SrCeO3 (P3m1), -1.5% biaxial strain in the (0001) plane
functional: PBE
εzz (z normal to the (0001) plane): 1.554 %

Sn3Si4Ge7 (R3m), -0.8% biaxial strain in the (0001) plane
functional: PBE
εzz (z normal to the (0001) plane): 0.309 %

rhombohedral BiFeO3 (R3c), -0.75% biaxial strain in the (0001) plane
functional: PBEsol
εzz (z normal to the (0001) plane): 0.689 %

ScGa2AlO6 (R3), +1.5% (0001) biaxial strain
functional: PBE
εzz (z normal to the (0001) plane): -1.050 %

GeSc4Te7 (P-3m1), -1.6% (0001) biaxial strain
functional: rev-vdW-DF2
εzz (z normal to the (0001) plane): 1.049 %

2H-PbI2 (P-3m1), -0.75% biaxial strain in the (0001) plane
functional: PBE+D3(BJ)
εzz (z normal to the (0001) plane): 0.751 %

BAs (P63/mmc), -1.5% (0001) biaxial strain
functional: rev-vdW-DF2
εzz (z normal to the (0001) plane): -0.020 %

YLaCl6 (P-6), +3% (0001) biaxial strain
functional: r2SCAN
εzz (z normal to the (0001) plane): -2.834 %